formula, symmetry, case, theory, remark, result
monoclinic HfO2, P21/c, "F on O's site next to Lu on Hf's site, on the O site with 3 Hf neighbours at a mean 2.08 Å, net spin 1 μB at charge +1 and 0 μB at charge 0", DD-r2SCAN, the host also self-traps holes; such values missed their lab check, E_abs for hole photoemission to the valence band from q = +1 (vertical) 2.11 eV
wurtzite aluminum nitride, P63mc, "scandium–hydrogen defect pair (Sc_Al–H_i), net spin 0 μB at charge +1 and 1 μB at charge 0, in a metastable form at charge 0", HSE, one charge is never the lowest (negative U); such energies were too low in their lab check, "vertical defect-to-conduction-band transition energy, initial charge 0 1.91 eV; vertical emission energy for radiative hole capture at charge state 0 3.68 eV"
HfZrO4 (HZO), Pc, "tungsten–hydrogen defect pair (W_Hf–H_i), net spin 2 μB at charge +1 and 1 μB at charge 0, in a metastable form at charge +1", HSE, a lower electronic state was found; such energies were too low in their lab check, "vertical defect-to-conduction-band transition energy, initial charge 0 5.06 eV"
zincblende silicon carbide, -, "gold atom occupying a silicon lattice site (Au_Si), net spin 2 μB at charge -1 and 1 μB at charge -2", r²SCAN, the spin is unsure; one charge would lose its carrier to a band; such energies were too low in their lab check, "vertical defect-to-conduction-band transition energy, initial charge -2 0.12 eV; vertical emission energy for radiative hole capture at charge state -2 1.61 eV"
diamond cubic Si, Fd-3m, "Al on Si's site next to Ga on Si's site, net spin 1 μB at charge -1 and 0 μB at charge -2", DD-r2SCAN, the pair isn't bound at some charges; such values missed their lab check, "vertical defect-to-conduction-band transition energy, initial charge -2 0.40 eV; vertical emission energy for radiative hole capture at charge state -2 0.75 eV"
A-type lanthanum(III) oxide, -, "silicon atom occupying a lanthanum lattice site (Si_La), net spin 0 μB at charge +1 and 1 μB at charge 0", DD-r2SCAN, one charge is never the lowest (negative U); depends on the cell's size; such values missed their lab check, "vertical defect-to-conduction-band transition energy, initial charge 0 1.92 eV"
beta-gallia, C2/m, "zirconium–vacancy defect pair (Zr_Ga–Vac_O), on the Ga site with 6 O neighbours at a mean 2.00 Å and the O site with 3 Ga neighbours at a mean 1.87 Å, net spin 0 μB at charge +1 and 1 μB at charge 0", DD-r2SCAN, the pair isn't bound at some charges; such values missed their lab check, "vertical defect-to-conduction-band transition energy, initial charge 0 2.04 eV"
anatase TiO2, I41/amd, "N on O's site, net spin 2 μB at charge +3 and 1 μB at charge +2, in a metastable form at charge +3", r²SCAN, one charge is never the lowest (negative U); a lower electronic state was found; the host also self-traps holes; such energies were too low in their lab check, E_abs for hole photoemission to the valence band from q = +3 (vertical) 1.99 eV
bixbyite indium sesquioxide, Ia-3, "nitrogen at an interstitial site (N_i), net spin 2 μB at charge +1 and 1 μB at charge 0", HSE, such energies were too low in their lab check, "vertical defect-to-conduction-band transition energy, initial charge 0 1.53 eV"